When SiO2 (phase not stated) is measured, the cohesive energy is 445.8 kcal/mol (atomization energy per formula unit). We ran AFQMC on cohesion (with the RPA's size correction) on silica (space group I-42d) and found that its cohesive energy by AFQMC is 6.47 eV per atom and its share of the cohesive energy that comes from correlation is 29 %.